DFT results

## Lu2BiSbO6 [R3], +0.5% (0001) biaxial strain
MS-B86bl results
remark: doubtful
average volume per atom: 17.5 Å³/atom

## Zn3In2O6 [R3m]
DFT (r2SCAN) results
average volume per atom: 12.7 Å³/atom